Calculations on Au at an interstitial site in hexagonal CdS with DD-RSH-CAM yield a distance between Au and its nearest neighbor S in the +1 charge state of 2.29 Å.